Calculations on MnBO3 in C2/c with a learned potential, on slabs that it relaxed and DFT didn't yield an area-weighted surface energy of the Wulff shape (MLIP-relaxed slabs, no DFT relaxation) of 0.83 J m⁻², a fractional contribution of the dominant facet family to the Wulff surface area, using MLFF-relaxed rather than DFT-relaxed slabs of 49 %, a flatness of the Wulff polyhedron based on surface slabs relaxed only with a machine-learned force field of 1.7, an equilibrium crystal shape (ECS) elongation from MLFF-relaxed slabs without DFT relaxation of 1.08 and an equilibrium morphology sphericity (slabs optimised by ML potential, not by DFT) of 0.798.
Calculations on double perovskite Cs2BiCuCl6 in Fm-3m with r²SCAN+rVV10 yield a calculated lowest direct bandgap of 1.97 eV.
With r²SCAN+rVV10, we obtain for TaBSe in R-3m a net spin moment of 0.00 μB/atom.
Calculations on YPdGa2 in Cmcm with DFT (r2SCAN) yield a ρ_calc of 7.58 g/cm3, an energy above the convex hull of competing phases of -23 meV per atom, a cohesion energy of 4.33 eV per atom and a N(EF) of 0.37 per eV per atom.
Calculations on the (11-3) Hf2ON2 surface in P1 with DFT (r2SCAN) yield a surface energy γ of 1.49 J m⁻².
Calculations on DyFeBr in R-3m with DFT (r2SCAN) yield a volume per atom of 24.3 Å3/atom.
Calculations on AgMg2AlS4 in Pmn21 with r²SCAN+rVV10 yield a compression modulus of 66 GPa.
Calculations on Ag16Sn7RuTe8S16 in P1 with r²SCAN+rVV10 yield a heat of formation of -0.21 eV per atom.
With r²SCAN+rVV10, we obtain for the (001) AlAsTe surface in Pnma an ionization potential (IP) of 5.04 eV.
With r²SCAN+rVV10, we obtain for HfGeSe3 in R-3 a ρ_calc of 6.53 g/cm3, an energy above the convex hull of competing phases of 130 meV per atom and a cohesion energy of 4.67 eV per atom.
Calculations on the (121) Ba4InI3 surface in P2/c with r²SCAN+rVV10 (remark: perhaps lowered by a distortion) yield a surface energy γ of 0.33 J m⁻².
With hybrid DFT (HSE06), we obtain for Pb2P2O7 in P-1 a calculated band gap of 4.90 eV.